Ti2V3Fe [R-3m, #166] by DFT-r2SCAN -> net moment 0.00 μB per atom
Ti5NbSn2 [P-4m2, #115] by DFT-r2SCAN -> net moment 0.57 μB per atom
Cr2Se9 [C2/c, #15] by r2SCAN+rVV10 -> net moment 0.00 μB per atom
Mn2RhN [R3m] by DFT-r2SCAN -> net moment 0.00 μB per atom
Ba2HTeO6 [P1, #1] by DFT-r2SCAN -> net moment 0.00 μB per atom
TlBa2LaCu2O7 [Pmm2] by r2SCAN+U -> net moment 0.00 μB per atom
Ti3Pt2Ga [P4/mmm, #123] by DFT-r2SCAN -> net moment 0.00 μB per atom
Zr3Mn8Si [Cm] by DFT-r2SCAN -> net moment 0.00 μB per atom